r2SCAN+rVV10 run on bismuth niobium selenide (BiNbSe4) in P-1 finished: net magnetic moment = 0.00 μB/atom
r2SCAN+U run on NiFeHfO5 in Cc finished: net magnetic moment = 0.00 μB/atom
DFT (r2SCAN) run on gallium silicide (GaSi3) in Pmna finished: net magnetic moment = 0.00 μB/atom
DFT (r2SCAN) run on Cs7TlMg4CoMn3(CN)24 in R3m (remark: the magnetic order is undecided) finished: net magnetic moment = 0.03 μB/atom
DFT (r2SCAN) run on hafnium niobium oxide (HfNb2O5) in P-1 finished: net magnetic moment = 0.00 μB/atom
r2SCAN+rVV10 run on platinum copper antimonide (Pt4CuSb3) in Cmcm finished: net magnetic moment = 0.00 μB/atom
DFT (r2SCAN) run on yttrium scandium zirconium phosphide (Y2Sc2ZrP3) in P21/c (remark: the magnetic order is undecided) finished: net magnetic moment = 0.00 μB/atom
r2SCAN+U run on manganese technetium oxide (MnTcO3) in Pnma finished: net magnetic moment = 0.00 μB/atom
r2SCAN+rVV10 run on ZnRuF7 in P-3 finished: net magnetic moment = 0.00 μB/atom
DFT (r2SCAN) run on Ca2PN3 in Cmce finished: net magnetic moment = 0.00 μB/atom
r2SCAN+rVV10 run on yttrium nickel sulfide (Y2Ni2S5) in P4/mmm (remark: the magnetic order is undecided) finished: net magnetic moment = 0.13 μB/atom
DFT (r2SCAN) run on Ba2Au intermetallic in P4/nmm finished: net magnetic moment = 0.00 μB/atom
r2SCAN+U run on iron aluminum oxide (Fe21Al9O40) in C2 finished: net magnetic moment = 0.30 μB/atom
r2SCAN+rVV10 run on hafnium zinc phosphide (HfZnP) in P4/nmm finished: net magnetic moment = 0.00 μB/atom
rev-vdW-DF2 run on AgPS4 in P-1 finished: net magnetic moment = 0.00 μB/atom
DFT (r2SCAN) run on barium lead telluride (Ba5Pb2Te4) in R-3m finished: net magnetic moment = 0.00 μB/atom
r2SCAN+rVV10 run on SnIr2O6 in Pbcn finished: net magnetic moment = 0.00 μB/atom
DFT (r2SCAN) run on cobalt ruthenium oxide (CoRu34O2) in P-3m1 finished: net magnetic moment = 0.00 μB/atom
r2SCAN+U run on cobalt scandium zirconium oxide (CoSc2ZrO6) in Pcca (remark: the magnetic order is undecided) finished: net magnetic moment = 0.00 μB/atom
r2SCAN+rVV10 run on InGeSb in Pnma finished: net magnetic moment = 0.00 μB/atom
DFT (r2SCAN) run on ScAgC in P-1 finished: net magnetic moment = 0.00 μB/atom
DFT (r2SCAN) run on Fe6RuAl8 intermetallic in P4/mmm finished: net magnetic moment = 0.26 μB/atom
r2SCAN+U run on CuBO3 in R-3c finished: net magnetic moment = 0.00 μB/atom
DFT (r2SCAN) run on scandium technetium oxide (Sc2Tc2O7) in Fd-3m finished: net magnetic moment = 0.00 μB/atom